Simulation summary

Task: estimate the r2SCAN result for the As-H pair (As on Si's site and interstitial H) in NiSi (Pnma) (MnP type structure, 96-site supercell) (remark: not checked against measurements).
Answer: E_bind for the most energetically favourable geometry found (positive if bound) -0.003 eV